[PET-OMAD-S (machine-learned potential)] (0001) hcp Pd surface (space group No. 194), d_slab = 9.1 Å: γ_surf = 1.46 J m⁻²; vs measured: Pd (fcc, Fm-3m): mean surface energy = 2.1 J/m²
[PBE] (001) CsAlBr₄ surface (space group No. 62), d_slab = 10.3 Å: γ_surf = 0.03 J m⁻²
[PET-OMAD-S (machine-learned potential)] (100) YSc₂InN₄ surface (space group No. 139), d_slab = 9.3 Å: γ_surf = 0.99 J m⁻²
[BLYP] (10-10) MoN surface (space group No. 194), d_slab = 12.3 Å (remark: doubtful: it includes the strain energy of another functional's geometry): γ_surf = 1.53 J m⁻²
[LDA] (11-20) AgAl₃ surface (space group No. 187), d_slab = 10.1 Å (remark: doubtful: it includes the strain energy of another functional's geometry): γ_surf = 1.23 J m⁻²
[PET-OMat-S (machine-learned potential)] (001) rock-salt YbS surface (space group No. 225), d_slab = 14.1 Å: γ_surf = 0.41 J m⁻²
[r2SCAN] (110) ordered In₀.₅Ga₀.₅N surface (space group No. 122), d_slab = 6.8 Å (remark: doubtful: it includes the strain energy of another functional's geometry): γ_surf = 1.67 J m⁻²
[optB88-vdW] wurtzite GaN (space group P63mc), (10-10) surface, 11.2 Å film (remark: doubtful: it includes the strain energy of another functional's geometry): γ_surf = 1.85 J m⁻²
[r2SCAN+D3(BJ)] In5P3Sb2 (space group Imm2), (100) surface, 6.5 Å film (remark: doubtful: it includes the strain energy of another functional's geometry): γ_surf = 0.70 J m⁻²
[LDA] (100) orthorhombic Ni₃Sn₂ surface, d_slab = 14.1 Å (remark: doubtful: it includes the strain energy of another functional's geometry): γ_surf = 1.74 J m⁻²
[PBEsol] CoNiSi2 (space group P21), (001) surface, 13.3 Å film: γ_surf = 1.53 J m⁻²
[PBE+D3(BJ)] (11-20) ordered In₀.₂Ga₀.₈As₀.₈Sb₀.₂ surface (space group No. 160), d_slab = 4.1 Å (remark: doubtful: it includes the strain energy of another functional's geometry): γ_surf = 0.58 J m⁻²
[PBE] (100) ordered SnS₀.₅Se₀.₅ surface (space group No. 31), d_slab = 4.1 Å: γ_surf = 0.20 J m⁻²
[rSCAN] Zr3Al (space group P63/mmc), (0001) surface, 10.0 Å film (remark: doubtful: it includes the strain energy of another functional's geometry): γ_surf = 1.77 J m⁻²
[vdW-DF-cx] Fe5CoNi2 (space group Cmm2), (010) surface, 3.8 Å film (remark: doubtful: it includes the strain energy of another functional's geometry): γ_surf = 2.98 J m⁻²
[PET-OMat-S (machine-learned potential)] (110) NiCuAl surface (space group No. 216), d_slab = 3.9 Å: γ_surf = 1.28 J m⁻²
[MACE-MPA-0 (machine-learned potential)] (010) Ge₂Sb₂Te₅ surface (space group No. 8), d_slab = 6.1 Å: γ_surf = 0.08 J m⁻²
[PBEsol] (11-20) ordered Cd₀.₄Zn₀.₆S₀.₆Se₀.₄ surface (space group No. 160), d_slab = 7.9 Å (remark: doubtful: it includes the strain energy of another functional's geometry): γ_surf = 0.32 J m⁻²
[PBE] GeSiN2O (space group Cm), (010) surface, 9.0 Å film: γ_surf = 1.75 J m⁻²
[PBE] (110) TiN surface, d_slab = 4.5 Å: γ_surf = 2.80 J m⁻²
[r2SCAN+D3(BJ)] LiAsSe2 (space group Cc), (010) surface, 10.8 Å film (remark: doubtful: it includes the strain energy of another functional's geometry): γ_surf = 0.27 J m⁻²
[BLYP] (10-10) L11 PtCu surface (space group No. 166), d_slab = 3.9 Å (remark: doubtful: it includes the strain energy of another functional's geometry): γ_surf = 1.35 J m⁻²
[PET-OMat-S (machine-learned potential)] ZrCrCN (space group P3m1), (11-20) surface, 6.0 Å film: γ_surf = 0.97 J m⁻²
[SevenNet-l3i5 (machine-learned potential)] ε-Ti2N (space group P42/mnm), (100) surface, 5.0 Å film: γ_surf = 1.88 J m⁻²